Computed values

Compound	Symmetry	Case	Theory	Remark	Net magnetic moment [μB per atom]
K3GdO3	C2/m	-	PBE+U	-	1.0
FeGaO$_2$Br$_2$	-	two-dimensional (2D) nanosheet	HSE06	-	0.0
V3NiP4O16	Pm	-	PBE+U	-	0.0
Mo3VS4Se4	P3m1	-	PBE	-	0.1
Li2MnV3O8	R3m	at 8 GPa	PBE	-	0.6
ErVC$_2$	R-3m	-	PBEsol	-	0.7
TiCoAgAl	P4mm	-	LAK	-	0.4
VPtSe2Te2	P3m1	on the lattice of TaPtSe2Te2	PBE	-	0.2
VTa$_2$NbO$_8$	Pmmm	-	PBEsol	-	0.2
Fe2CoNi	P4/mmm	-	WC	-	1.9
SbVS4	P-6m2	spins alternating (0001) planes	vdW-DF-cx	-	0.0
CoPtAl$_2$	P4/mmm	-	r2SCAN	-	0.2
LiCuFeO$_2$	Pnma	-	PBE+U	-	0.0
Pb$_2$FeN$_2$	I4/mmm	-	PBEsol	not the ground state	0.6
Mn$_2$AlC$_2$	Cmmm	in the Mn$_2$AlB$_2$ lattice	PBE	-	0.6
Co$_5$Cu	P-6m2	-	PBEsol	-	1.3
W$_4$Ti$_3$	I4mm	-	PBEsol	-	0.0
MnSn$_3$Te$_4$	Pm-3m	-	PBE	not the ground state	0.6
CdMnTe2	Cm	-	PBEsol0	-	0.0
Fe2Pt3Ni3	Pmmm	-	r2SCAN	-	1.3
CrTiCN	Cm	+1.5% biaxial strain in the (001) plane	r2SCAN+rVV10	-	0.0
V$_2$Ag$_4$GaSi	R-3m	in the Mn$_2$Ag$_4$GaSi lattice	PBEsol	-	0.6
CFTSe	I-42m	-	PBE	-	0.5
Sc$_3$NiGe$_3$	Pnma	-	PBE	-	0.0
AgHgFeF$_6$	P-31c	-	r2SCAN	-	0.0
CoNi2Cu	C2/m	+2% biaxial strain in the (001) plane, other dimensions held	LDA	-	0.7
V$_4$Fe$_2$O$_9$F$_3$	P1	-	PBE+U	-	0.4
cobalt sulfate	Cmcm	in the ferromagnetic phase	PBE	-	0.5
Fe$_3$CoB$_4$	Imm2	-	PBE	-	0.5
MgMn6Sn6	P6/mmm	-	LDA	-	1.0
W$_3$VS$_8$	P-6m2	-	LDA	-	0.0
rock-salt chromium nitride	Fm-3m	-	PBE	not the ground state	1.2